First-principles data

| compound | space group | case | functional | remark | result |
|---|---|---|---|---|---|
| hafnium metal (Hf) | P6_3/mmc, hexagonal | substitutional La | PBEsol on r2SCAN geometries | not checked against measurements | solution energy (against bulk La) 1.00 eV |
| hydrogen-passivated Si0.5Ge0.5(100)-2×1 surface with a single H bonded to every dimer atom | - | etch step (*Ge)(*Si)(*SiH)Ge(OH) + H2O(g) + H2O(g) → (*Ge)(*Si)Ge(OH)2 + *SiH2 + H2O(g) (H2O breaking the Ge-Si dimer bond, with a second H2O as the proton's relay), Ge bound before reaction to one O (1.81 Å), two Si (2.40 and 2.48 Å) and another Ge (2.45 Å), of which the 2.48 Å bond breaks, 1.22 nm² in-plane cell | HSE06-D3(BJ)//r2SCAN+rVV10 with a ωB97M-V cluster correction | not checked against measurements; one random arrangement of the alloy | co-adsorption energy of both molecules before reaction (negative if bound) -0.92 eV; reaction energy (from the separated reactants to the separated products) -0.42 eV; reaction energy (from the separated reactants to the adsorbed products, before desorption) -0.77 eV; desorption energy of the gaseous product 0.35 eV |
| Rh(C2H4)_ad on the RhAl(110) facet terminated by both Al and Rh and already bearing AlCl at a surface density of 5.9 nm⁻² | - | 1.01 nm² of surface per periodic cell | r2SCAN+rVV10//rev-vdW-DF2 | the same calculation in rev-vdW-DF2 missed its lab check on clean surfaces; an adsorbed state may be short-lived | formation energy (against Rh(s), CH4(g) and H2(g)) 0.31 eV; change in adsorption energy from the clean surface (positive if weaker) -1.80 eV |
| monoclinic zirconium oxide | P2_1/c, monoclinic | complex of Zr-site Si and Zr-site La, charge 0, spin 1/2, about C1 symmetry, nucleus: La with 8 O at 2.22 to 2.94 Å, part of the defect, 4.59 Å from the atom with the most spin | r2SCAN on HSE06 geometries | a lower, rearranged state exists | net spin on the atom (in its Voronoi cell) 0.009 electrons |
| C2 adsorbed on Al/Cu-terminated η2-CuAl(001) (axes b < c < a) | - | - | r2SCAN+rVV10//rev-vdW-DF2 | the same calculation in rev-vdW-DF2 missed its lab check | formation energy (against CH4(g) and H2(g)) 4.35 eV |
| an O vacancy near the interface of amorphous HfO2 on amorphous SiO2 (model 2) | - | 5.3 Å into the amorphous SiO2 from interface 1, total charge 0, reaction: Si-Si + a free H atom → Si• + H-Si, or a bridge of H | HISS + transition-state theory with a kT/h prefactor | one path at one site in one model; not checked against measurements | log10 of the zero-point-corrected reverse rate per second (at 125 °C) -8.3; log10 of the zero-point-corrected reverse rate per second (at 400 °C) 0.6 |
| monoclinic HfO2 | P21/c | La on Hf's site next to La on Hf's site, charge -1, spin 1/2, about C1 symmetry, nucleus: La with 7 O at 2.20 to 2.54 Å, part of the defect, 2.54 Å from the atom with the most spin | HSE06 | this charge is never the stable one | net spin on the atom (in its Voronoi cell) 0.004 electrons; net s spin on the atom (in its PAW sphere) 0.001 electrons; net p spin on the atom (in its PAW sphere) 0.005 electrons; net d spin on the atom (in its PAW sphere) -0.003 electrons |
| single Cl adatom on a free-standing WSe2 (2H) monolayer at 2% biaxial compression | - | - | r2SCAN+rVV10 with spin–orbit coupling | such values missed their lab check | transition level above valence band (+1/0) -0.61 eV; transition level below conduction band (+1/0) 2.03 eV; transition level relative to the vacuum level (+1/0) -5.64 eV; transition level above valence band (0/-1) 0.33 eV; transition level below conduction band (0/-1) 1.09 eV; transition level relative to the vacuum level (0/-1) -4.70 eV |
| tetragonal lead titanium oxide | P4mm, tetragonal | interstitial Pd atom | r2SCAN | this charge state isn't settled | distance from the Pd atom to its nearest neighbour, O (charge +4) 2.00 Å |
| moly disilicide (MoSi2) | I4/mmm, tetragonal | H_i diffusion | PBEsol on rescaled r2SCAN geometries | not checked against measurements | migration barrier for diffusion in three dimensions (without zero-point energy) 0.83 eV; migration barrier for diffusion in three dimensions (with zero-point energy from r2SCAN) 0.79 eV |
| InGaZnO4 | P2/m | W on In's site next to a vacancy of Zn, Ga and Zn ordered in rows, charge 0, spin 1/2, on the In site with 6 O at a mean 2.19 Å, about C1 symmetry, nucleus: In with 6 O at 2.15 to 2.22 Å, 3.32 Å from the atom with the most spin | r2SCAN on HSE06 geometries | sensitive to the k-mesh | quadrupole coupling eQVzz/h of ¹¹⁵In 157 MHz; net spin on the atom (in its Voronoi cell) 0.009 electrons |
| AlN(0001) with three F for every four top Al atoms | - | recoil ejection of F from the surface, 1.00 nm² slab at 0 K, F launched along the outward normal from 0.49 Å below the top atom, 2 bonds to substrate Al | PBEsol on r2SCAN geometries | not checked against measurements | frozen-atom removal energy (to take neutral F far away with every atom frozen) 7.33 eV |
| anatase TiO2 with 1 Dy for Ti and 1 Ta for Ti in 16 formula units | - | lowest arrangement found, stress-free, space group P1, the ideal anatase cell's axes a ≤ b | PBEsol on r2SCAN+rVV10 geometries | this method missed its lab check | optical permittivity along a 6.40; optical permittivity along b 6.43; optical permittivity along c 5.87 |
| reaction Ti(N(CH3)2)2Cl* → Ti(N(CH3)2)2* + Cl* on Si/Ti-terminated Ti5Si3(0001) | - | - | r2SCAN+rVV10//rev-vdW-DF2 | the same calculation in rev-vdW-DF2 missed its lab check; run without spin, with rev-vdW-DF2's change with spin added; the program warned about an electronic state | activation barrier from the adsorbed reactant 0.55 eV |
| clean TiN(100) | - | ordered monolayer of the amine C10H6F17N (R-NH2 → RNH2*, R = 1H,1H,2H,2H-perfluorodecyl), grafting density 2.8 molecules/nm², 1 per simulation cell | r2SCAN+rVV10 on rev-vdW-DF2 geometries | this kind of calculation missed its lab check; such changes were mostly too negative | change in work function on coating -0.47 eV |
| bilayer of GaSe-type Ga2SSe (S-Ga-Ga-Se from the bottom) on SnS2 with its upper layer shifted 1/6 of the cell's long diagonal from AbC CbbC stacking | - | planes lettered upward from the bottom, anions in caps, common lattice by strain, AbC AccA at slide fraction 1/3 | r2SCAN+rVV10 | not checked against measurements | energy relative to AbC AccA stacking 44.28 meV per unit cell; interlayer spacing between the facing atomic planes 3.507 Å; electrostatic potential step (vacuum above minus below) 239.4 mV |
| the gas-phase oxidative addition Pt(CH2CHCH2)2 + SiHCl3 → PtH(CH2CHCH2)2(SiCl3) | - | - | r2SCAN-D4//ωB97X-D3(BJ) | the same calculation in ωB97M-V missed its lab check on transition metals' reaction enthalpies | reaction enthalpy at 298 K -53.2 kJ/mol |
| amorphous gallium zinc oxide with an atomic Ga:Zn ratio of 5:1 | - | Zn atom (bonded to 4 O at 1.92 to 2.13 Å), defect-free quenched configuration #6 | HSE06 on r2SCAN geometries | such values missed their lab check; a learned potential made the glass | quadrupole coupling C_Q of ⁶⁷Zn 23.9 MHz |
| Ti diffusion in bulk Ru | - | - | r2SCAN+rVV10 | the same calculation in r2SCAN missed its lab check | energy of the substitutional Ti above the most stable state of Ti there 0.00 eV; energy of the pair of substitutional Ti and a vacancy on Ru sites above the most stable state of Ti there 2.94 eV |
| amorphous In-Ga-Zn oxide (In:Ga:Zn = 5:1:6) | - | O atom (bonded to 2 In and 2 Zn; 2.85 Å from the defect) at interstitial H (charge -1; as H on metal; nearest metals In at 1.8 Å, Ga at 2.2 Å, Zn at 2.6 Å, Zn at 2.7 Å and Ga at 2.9 Å) | LAK on r2SCAN geometries | such values missed their lab check; a learned potential made the glass; usually not the lowest form at this charge | quadrupole coupling C_Q of ¹⁷O -2.73 MHz |
| titanium trialuminide (TiAl3) | I4/mmm, tetragonal | vacancy-mediated Ir diffusion, Ir substituting for Al together with an Al vacancy as the initial state, whose lowest-energy solute-vacancy complex places Ir on an Ti site | PBEsol on r2SCAN geometries | not checked against measurements; the host rearranges differently round the pair and the lone vacancy | solute-vacancy binding energy (positive if they attract) 0.37 eV |
| amorphous multicomponent oxide with In, Ga and Zn cations in a mole ratio of 1:2:1 | - | O atom (bonded to 3 Ga at 1.84 to 1.98 Å), defect-free quenched configuration #5 | r2SCAN | such values missed their lab check; a learned potential made the glass | quadrupole coupling C_Q of ¹⁷O 5.64 MHz; field-gradient asymmetry η 0.45 |
| zirconium disilicide (ZrSi2) | Cmcm, orthorhombic | sulfur trapped by the silicon vacancy, lowest-energy Si site, S coordinated by 8 Si and 4 Zr, vacancy formation energy included, S referenced to S2 gas and Si to the pure element | PBEsol on rescaled r2SCAN geometries | not checked against measurements | solution energy (without zero-point energy) -0.27 eV; solution energy (with zero-point energy from r2SCAN) -0.25 eV |
| T-phase (P4mm) PbZr0.5Ti0.5O3 (001) layer between two grounded V (001) contacts | - | 17 cation planes thick, ending in (Zr,Ti)O2, ordered alloy, bcc V strained to fit the film, abrupt single-domain model, planes counted from the interface that the polarization points away from | r2SCAN+rVV10 | not checked against measurements; the electrode is strained by up to 5.3% | out-of-plane polar cation-anion offset in cation plane 1 0.43 Å; out-of-plane polar cation-anion offset in cation plane 2 0.47 Å; out-of-plane polar cation-anion offset in cation plane 3 0.36 Å; out-of-plane polar cation-anion offset in cation plane 4 0.49 Å; out-of-plane polar cation-anion offset in cation plane 5 0.36 Å; out-of-plane polar cation-anion offset in cation plane 6 0.48 Å |
| alpha-cristobalite SiO2 (101) surface carrying 4.9 × 10¹⁴ single silanols/cm² | - | band of the Si-O stretch of O bonded to Si and Zr (one mode per cell) at the reacting site after the step O-SiMe3* + ZrCp(NMe2)3 → O-Zr(C5H5)(NMe2)2* + SiMe3(NMe2) (earlier: SiMe3(NMe2) binds at O-H and loses NMe2 as HNMe2), cell covering 1.6 square nanometres | r2SCAN+rVV10 | the product may have lower forms | mean length of the stretching bonds 1.597 Å; Cartesian force constant between the bond's two atoms (along the bond) 27.8 eV/Å²; share of the named motion in the band 67 % |
| gaseous MoOCl | - | name: chlorooxomolybdenum | binary-encounter-Bethe (BEB) theory on G0W0 levels//ωB97X-D3(BJ) | not checked against measurements | peak total electron-impact ionization cross section 10.0 Å²; electron energy at the peak of the ionization cross section 75 eV |
| CH3OH on Rh(211) with 1.7 hfac nm⁻² preadsorbed | - | 1.78 nm² cell, hfac: hexafluoroacetylacetonate | rev-vdW-DF2 | this method missed its lab check on clean surfaces; the layer has a lower arrangement that the search missed; the search may have missed a lower arrangement of the layer; the clean surface's cell may differ in width | change in adsorption energy from the clean surface (positive if weaker) -0.39 eV |
| 4H-carborundum | - | complex of Si-site vanadium and Si-site Sc, kk configuration on Si sites, total magnetic moment 0 μ_B for q = 0 and 1 μ_B for q = -1, metastable configuration for q = 0 | DD-r2SCAN + one-dimensional multiphonon theory with HSE06 coupling | other routes probably dominate; such values missed their lab check badly, and real capture can be far faster | direct multiphonon capture cross-section at 300 K (electron capture at charge 0) 3.2e-22 cm²; direct multiphonon capture cross-section at 300 K (hole capture at charge -1) 1.3e-21 cm² |
| pristine (111) facet of Ir | - | ordered monolayer of the carboxylic acid C7H6O2 (R-COOH → RCOO* + ½ H2, R = phenyl), grafting density 3.93 molecules/nm², 2 per simulation cell | rev-vdW-DF2 | this kind of calculation missed its lab check; such tilts were far too large | mean tilt of the tails from the surface normal 19 degrees |
| vacancy-compensated Ti-doped zinc-blende Zn0.67Mg0.33O (Ti on 4.17% and vacancies on 4.17% of cation sites) | - | unstressed, disorder represented by a single Zn28Mg16Ti2O48 quasirandom cell | HSE06 on r2SCAN+rVV10 geometries | this method missed its lab check | computed band gap (counting any defect levels) 2.9 eV |
| niobium mononitride (NbN) | Fm-3m, cubic | [1-10] shear on (110) at fixed hydrostatic p = 4 GPa, other σij relaxed, σ and ε taken with respect to the unsheared state at p | r2SCAN | in r2SCAN the structure is unstable, or nearly so, even before it's strained | strain normal to the plane (at 1.4% shear strain) 0.0 %; strain normal to the plane (at 3.5% shear strain) 0.3 %; strain normal to the plane (at 7% shear strain) 1.3 %; strain normal to the plane (at 10.5% shear strain) 2.8 %; strain normal to the plane (at 14% shear strain) 4.8 %; strain normal to the plane (at 17.5% shear strain) 7.5 % |
| CH4 adsorbate on a GaN(10-10) slab whose top Ga each carry one F and whose top N each carry one H | - | undissociated, 1.01 molecules/nm² | ωB97M-V//r2SCAN+rVV10 | not checked against measurements | adsorption energy (negative if bound) -0.25 eV |